First-principles data

HSE06 run on V_As near the Al2O3/In0.5Ga0.5As(110) interface, 5.0 Å deep in In0.5Ga0.5As, measured from interface 1 (upper (110) face of In0.5Ga0.5As against Al2O3), 2 Ga + 2 In neighbours (remark: one site in one model; includes a wider rearrangement of the stack; this method missed its lab check) finished: ε(+1/-1) − E_VBM, In0.5Ga0.5As = 0.50 eV, energy from the +1/-1 defect transition level up to the In0.5Ga0.5As CBM = 0.02 eV, thermodynamic charge-state transition energy (+1/-1) measured from the valence band top of amorphous Al2O3 = 4.56 eV, EC − Et (+1/-1, a-Al2O3) = 0.88 eV